First-principles data

rhombohedral Al2NP (R3m) by PBEsol => a-axis lattice constant 3.445 Å, lattice constant c 17.44 Å, ρ_calc 2.749 g/cm3, average nearest-neighbor distance 2.027 Å, minimum first-shell coordination distance d_min of P 2.252 Å, longest P–neighbour distance in the first coordination sphere 2.344 Å
tetragonal O6SbSr2V (P4/mmm) by PBEsol => a-axis lattice constant 3.954 Å, lattice constant c 8.035 Å, ρ_calc 5.867 g/cm3, average nearest-neighbor distance 2.121 Å
ReO3-type iron trifluoride (Pm-3m) by PBEsol => a-axis lattice constant 3.861 Å, ρ_calc 3.255 g/cm3, average nearest-neighbor distance 1.931 Å, minimum first-shell coordination distance d_min of Fe 1.931 Å, longest Fe–neighbour distance in the first coordination sphere 1.931 Å [experiment: FeF3 (hexagonal): density 3.52 g/cm³]
trigonal lanthanum yttrium sulfide (P3m1) by PBEsol => a-axis lattice constant 4.490 Å, lattice constant c 6.878 Å, ρ_calc 4.481 g/cm3, average nearest-neighbor distance 2.761 Å, minimum first-shell coordination distance d_min of Y 2.663 Å, longest Y–neighbour distance in the first coordination sphere 2.673 Å